First-principles data

Formula & Space group & Case & Method & Remark & Result \\
\hline
Pd dissolved interstitially in amorphous silicon nitride SiN:H with 20% H & - & charge 0, mean over cells' lowest sites & HSE06 on r2SCAN geometries & not checked against measurements; the glass is a bond-switching model; the guest binds to a flaw of the glass in some cells & dissolution energy with respect to a free Pd atom -2.07 eV \\
borosilicate glass with a 4:15 molar ratio of boron to silicon (model composition Si30B8O72) & - & one triplet O2 molecule, at one cell's lowest site, centred 3.13 Å from the nearest atom of the undisturbed glass, closest contact O to B 3.00 Å & PBE0-D3(BJ) on r2SCAN+rVV10 geometries & not checked against measurements; the glass is a bond-switching model; the search can miss sites where the gas takes an electron or reacts & insertion energy (from the gas phase, negative when bound) -0.22 eV \\
extra molybdenum atom in compacted amorphous SiO2 & - & charge 0, mean over cells' lowest sites & r²SCAN & not checked against measurements; the glass is a bond-switching model & solution energy relative to bulk Mo 4.57 eV; dissolution energy with respect to a free Mo atom -1.04 eV \\
HfB2 & P6/mmm & Cl trapped at a vacancy of Hf, Cl next to 4 B and 2 Hf, including the vacancy's formation, Cl taken from Cl2 gas, removed Hf referred to the pure element & RPBE on rescaled r2SCAN geometries & not checked against measurements & E_sol (no ZPE) 9.20 eV; ZPE-corrected solution energy (ZPE from r2SCAN) 9.24 eV \\